DFT results

crystal & space group & system & functional & remark & E(pair) − E(isolated defects) [eV] \\
\hline
Zr15C10N2O3 & Cm & close pair & MS-PBEl & doubtful: it includes the strain energy of another functional's geometry & 0.073 \\
Nb9Te16Se2 & Cm, No. 8 & far pair & CHGNet 0.3.0 (machine-learned potential) & doubtful: it relaxed to a cell whose proportions differ from the given one's by over 8% & 0.037 \\
Co6Al5CdSi3 (cobalt aluminum cadmium silicide) & P31m, No. 157 & middle pair & DFT-r2SCAN & doubtful & -0.213 \\
Co7PdMn4Ga4 & Fd-3m & far pair & r2SCAN-L & doubtful: it includes the strain energy of another functional's geometry & 0.303 \\